Calculated properties

With DFT (PBEsol), we obtain for MnFeTi4O8 [F-43m] a net magnetic moment of 0.48 μB/atom. Calculations on AuNi2 [I4/mmm] with r2SCAN meta-GGA yield a net magnetic moment of 0.44 μB/atom. With DFT (PBEsol), we obtain for Cu2FeSnS4 [Fmm2] (ε_[100] = +0.5%, uniaxial) a net magnetic moment of 0.00 μB/atom. Calculations on AgNaNiF4 [I4mm] with vdW-DF-cx yield a net magnetic moment of 0.29 μB/atom. With r2SCAN meta-GGA, we obtain for Cd2MnSeTe2 [Imm2] (-3% (001) biaxial strain) a net magnetic moment of 0.83 μB/atom. With r2SCAN+rVV10, we obtain for Hf2CoPt3Si4 [C222] a net magnetic moment of 0.12 μB/atom. Calculations on Mg6CrNi3O12 [R32] with PBE+U yield a net magnetic moment of 0.09 μB/atom. Calculations on Co2NiIn [I4/mmm] with r2SCAN meta-GGA yield a net magnetic moment of 0.97 μB/atom.